First-principles data

formula, space group, case, method, remark, defect density required to reduce the lattice thermal conductivity by 10% at 300 K [cm⁻³], defect density required to reduce the lattice thermal conductivity by 50% at 300 K [cm⁻³]
zinc-blende GaP, F-43m, "interstitial B, charge +1, no free-carrier scattering", PBEsol (partly with r²SCAN force constants) + T-matrix and Boltzmann transport, "the same calculation in r2SCAN missed its lab check on dopants that give free carriers; the defect's scattering is probably a little low; from a small supercell, whose images affect the defect strongly", 1e+18, 1.7e+19
ZnTe, -, "Zn-site Si, charge state 0, optimized geometry with off-center Si, similar to an interstitial-vacancy complex", HSE06 (partly with r²SCAN force constants) + T-matrix and Boltzmann transport, the same calculation in r2SCAN missed its lab check, 9.5e+18, 1.3e+20
4H-SiC, P63mc, "Ir on C's site, 4H polytype, quasi-cubic (k) C site, charge -1, Ir relaxed off the site, no free-carrier scattering, averaged over directions", r²SCAN + T-matrix and Boltzmann transport, this method missed its lab check on dopants that give free carriers; the defect's scattering is probably a little low, 8.7e+17, 2.3e+19
ZnInGaO4, R3m, "In-site Ba, ordered structure, charge state -1, phonon-carrier scattering neglected, directionally averaged", r²SCAN + T-matrix and Boltzmann transport, "this method missed its lab check on dopants that give free carriers; the defect's scattering is probably a little low; the real, disordered material conducts heat much less well", 4.1e+19, 8.3e+20
MgO, Fm-3m, "Zr on Mg's site, charge +1, 1 unpaired electron, no free-carrier scattering", PBEsol (partly with r²SCAN force constants) + T-matrix and Boltzmann transport, the same calculation in r2SCAN missed its lab check on dopants that give free carriers; the defect's scattering is probably a little low; leaves out scattering by the defect's spin or reorientation; sensitive to a small gap between the defect's levels, 2.1e+19, 3.3e+20
wurtzite ZnO, P63mc, "interstitial Fe, charge +3, 5 unpaired electrons, no free-carrier scattering, averaged over directions", PBEsol (partly with r²SCAN force constants) + T-matrix and Boltzmann transport, the same calculation in r2SCAN missed its lab check on dopants that give free carriers; the defect's scattering is probably a little low; leaves out scattering by the defect's spin or reorientation, 5.2e+18, 7.9e+19